Simulation summary

Within r2SCAN, the uranium rhodium carbide U$_2$RhC$_2$ [I4/mmm, tetragonal] is found to have a mean atoms-in-molecules (AIM) basin volume for U of 17.4 Å^3, a mean atoms-in-molecules (AIM) basin volume for Rh of 18.7 Å^3 and a mean atoms-in-molecules (AIM) basin volume for C of 11.3 Å^3.
Within r2SCAN+U, the strontium silver copper fluoride SrAgCu$_2$F$_8$ [I-4, tetragonal] is found to have a mean atoms-in-molecules (AIM) basin volume for Ag of 14.2 Å^3, a mean atoms-in-molecules (AIM) basin volume for Sr of 15.9 Å^3, a mean atoms-in-molecules (AIM) basin volume for Cu of 11.6 Å^3 and a mean atoms-in-molecules (AIM) basin volume for F of 13.5 Å^3.
intermetallic Fe$_2$PdPt$_4$Cu [P4mm, tetragonal] was studied in r2SCAN, where its mean atoms-in-molecules (AIM) basin volume for Fe equals 9.9 Å^3, its mean atoms-in-molecules (AIM) basin volume for Pd equals 14.3 Å^3, its mean atoms-in-molecules (AIM) basin volume for Pt equals 17.2 Å^3 and its mean atoms-in-molecules (AIM) basin volume for Cu equals 10.2 Å^3.
the potassium barium actinium fluoride KBa$_2$AcF$_8$ [I-4m2, tetragonal] was studied in r2SCAN, where its mean atoms-in-molecules (AIM) basin volume for K equals 19.1 Å^3, its mean atoms-in-molecules (AIM) basin volume for Ba equals 24.1 Å^3, its mean atoms-in-molecules (AIM) basin volume for Ac equals 21.6 Å^3 and its mean atoms-in-molecules (AIM) basin volume for F equals 16.5 Å^3.
Within r2SCAN, intermetallic Ba$_3$PdIn$_2$ [C2/c, monoclinic] is found to have a mean atoms-in-molecules (AIM) basin volume for Ba of 34.2 Å^3, a mean atoms-in-molecules (AIM) basin volume for Pd of 37.5 Å^3 and a mean atoms-in-molecules (AIM) basin volume for In of 44.1 Å^3.
Within r2SCAN, intermetallic Sc$_2$MgPd$_2$ [Immm, orthorhombic] is found to have a mean atoms-in-molecules (AIM) basin volume for Sc of 12.5 Å^3, a mean atoms-in-molecules (AIM) basin volume for Mg of 7.1 Å^3 and a mean atoms-in-molecules (AIM) basin volume for Pd of 31.6 Å^3.
Within r2SCAN+rVV10, the francium potassium lanthanum chloride Fr$_2$KLaCl$_6$ [Fm-3m, cubic] is found to have a mean atoms-in-molecules (AIM) basin volume for Fr of 48.5 Å^3, a mean atoms-in-molecules (AIM) basin volume for K of 18.9 Å^3, a mean atoms-in-molecules (AIM) basin volume for La of 20.1 Å^3 and a mean atoms-in-molecules (AIM) basin volume for Cl of 38.1 Å^3.
Within r2SCAN, the barium lanthanum zinc germanide BaLaZn$_2$Ge$_2$ [P-3m1, trigonal] is found to have a mean atoms-in-molecules (AIM) basin volume for Ba of 29.1 Å^3, a mean atoms-in-molecules (AIM) basin volume for La of 23.5 Å^3, a mean atoms-in-molecules (AIM) basin volume for Zn of 20.3 Å^3 and a mean atoms-in-molecules (AIM) basin volume for Ge of 29.3 Å^3.
Within r2SCAN, intermetallic Co$_2$Ni$_4$Cu [R-3m, rhombohedral] is found to have a mean atoms-in-molecules (AIM) basin volume for Co of 10.4 Å^3, a mean atoms-in-molecules (AIM) basin volume for Ni of 10.8 Å^3 and a mean atoms-in-molecules (AIM) basin volume for Cu of 10.9 Å^3.
intermetallic SrZn$_2$Ga$_2$ [I4/mmm, tetragonal] was studied in r2SCAN, where its mean atoms-in-molecules (AIM) basin volume for Sr equals 19.0 Å^3, its mean atoms-in-molecules (AIM) basin volume for Zn equals 18.5 Å^3 and its mean atoms-in-molecules (AIM) basin volume for Ga equals 22.3 Å^3.
Within r2SCAN+U, the barium iron tin oxide Ba$_3$Fe$_{10}$SnO$_{20}$ [C2/m, monoclinic] is found to have a mean atoms-in-molecules (AIM) basin volume for Ba of 25.3 Å^3, a mean atoms-in-molecules (AIM) basin volume for Fe of 9.3 Å^3, a mean atoms-in-molecules (AIM) basin volume for Sn of 9.8 Å^3 and a mean atoms-in-molecules (AIM) basin volume for O of 15.1 Å^3.
Within r2SCAN+rVV10, the rubidium thallium bismuth bromide RbTl$_2$BiBr$_6$ [R3, rhombohedral] is found to have a mean atoms-in-molecules (AIM) basin volume for Rb of 28.1 Å^3, a mean atoms-in-molecules (AIM) basin volume for Tl of 34.9 Å^3, a mean atoms-in-molecules (AIM) basin volume for Bi of 22.2 Å^3 and a mean atoms-in-molecules (AIM) basin volume for Br of 41.8 Å^3.
Hg4CdTe5 [P3m1] was studied in r2SCAN+rVV10, where its mean atoms-in-molecules (AIM) basin volume for Hg equals 29.8 Å^3, its mean atoms-in-molecules (AIM) basin volume for Cd equals 24.6 Å^3 and its mean atoms-in-molecules (AIM) basin volume for Te equals 40.5 Å^3.
Within r2SCAN+rVV10, C$_{16}$H$_{13}$BrN$_4$O$_4$S [P-1, triclinic] is found to have a mean atoms-in-molecules (AIM) basin volume for C of 9.9 Å^3, a mean atoms-in-molecules (AIM) basin volume for H of 6.2 Å^3, a mean atoms-in-molecules (AIM) basin volume for O of 17.5 Å^3, a mean atoms-in-molecules (AIM) basin volume for N of 11.7 Å^3, a mean atoms-in-molecules (AIM) basin volume for S of 5.5 Å^3 and a mean atoms-in-molecules (AIM) basin volume for Br of 36.2 Å^3.
Within r2SCAN+rVV10, the barium indium arsenide Ba$_3$InAs$_3$ [Cmce, orthorhombic] is found to have a mean atoms-in-molecules (AIM) basin volume for Ba of 30.3 Å^3, a mean atoms-in-molecules (AIM) basin volume for In of 20.5 Å^3 and a mean atoms-in-molecules (AIM) basin volume for As of 42.7 Å^3.
intermetallic BaYMg$_6$ [P-6m2, hexagonal] was studied in r2SCAN, where its mean atoms-in-molecules (AIM) basin volume for Ba equals 31.0 Å^3, its mean atoms-in-molecules (AIM) basin volume for Y equals 24.7 Å^3 and its mean atoms-in-molecules (AIM) basin volume for Mg equals 28.4 Å^3.